First-principles data

MoH3F3 (R3m, no. 160) / rev-vdW-DF2 / hole mass (harmonic mean over directions): 1.484 m_e
WKCs2BrCl5 (I4mm, no. 107) / DFT (PBEsol) / energy of formation: -1.39 eV per atom